Computed values

DFT-PBEsol gives tetragonal NiPt2 [I4/mmm] (remark: doubtful) a magnetocrystalline anisotropy energy E_MCA (positive favors an easy axis) of -0.060 meV/atom and a MAE per unit volume (positive for easy-axis anisotropy) of -0.705 MJ/m³.
DFT (LDA) predicts that cubic GaAl3Mn4Ir4Fe4 [P-43m] (remark: doubtful) has a magnetocrystalline anisotropy energy E_MCA (positive favors an easy axis) of 0.000 meV/atom, a MAE per unit volume (positive for easy-axis anisotropy) of 0.000 MJ/m³, a local orbital moment on the most magnetic species of -0.042 μ_B and an energy of mixing ΔE_mix (reference states: FeIrMnGa and FeIrMnAl, both in space group F-43m) of -1.099 meV/atom.
DFT (LDA) gives cubic Ni3CoFe12 [Pm-3m] a magnetocrystalline anisotropy energy E_MCA (positive favors an easy axis) of 0.000 meV/atom, a MAE per unit volume (positive for easy-axis anisotropy) of 0.000 MJ/m³, a local orbital moment on the most magnetic species of 0.051 μ_B, an energy of mixing ΔE_mix (reference states: Fe3Co and Fe3Ni, both in space group Fm-3m) of -1.181 meV/atom, a Poisson's ratio νH in the Hill approximation of 0.323 and a vL (polycrystal) of 6.112 km s⁻¹.
DFT (LDA) predicts that cubic Ga4Ni4RuFe3Mn4 [P-43m] has a magnetocrystalline anisotropy energy E_MCA (positive favors an easy axis) of 0.000 meV/atom, a MAE per unit volume (positive for easy-axis anisotropy) of 0.000 MJ/m³, a local orbital moment on the most magnetic species of 0.024 μ_B, an energy of mixing ΔE_mix (reference states: MnRuNiGa and MnFeNiGa, both in space group F-43m) of 0.239 meV/atom, a Poisson's ratio νH in the Hill approximation of 0.329 and a vL (polycrystal) of 6.142 km s⁻¹.
DFT (LDA) gives tetragonal Pb3Co11Si2 [P4/mmm] a magnetocrystalline anisotropy energy E_MCA (positive favors an easy axis) of 0.116 meV/atom, a MAE per unit volume (positive for easy-axis anisotropy) of 1.536 MJ/m³, a local orbital moment on the most magnetic species of 0.054 μ_B and a Poisson's ratio νH in the Hill approximation of 0.394.
DFT (LDA) gives cubic GaMnIrFe [F-43m] (remark: doubtful) a magnetocrystalline anisotropy energy E_MCA (positive favors an easy axis) of 0.000 meV/atom, a MAE per unit volume (positive for easy-axis anisotropy) of 0.000 MJ/m³ and a local orbital moment on the most magnetic species of -0.031 μ_B.
DFT (LDA) gives cubic Ga3AlMn4Ir4Fe4 [P-43m] (remark: doubtful) a magnetocrystalline anisotropy energy E_MCA (positive favors an easy axis) of 0.000 meV/atom, a MAE per unit volume (positive for easy-axis anisotropy) of 0.000 MJ/m³, a local orbital moment on the most magnetic species of -0.036 μ_B and an energy of mixing ΔE_mix (reference states: FeIrMnGa and FeIrMnAl, both in space group F-43m) of -1.181 meV/atom.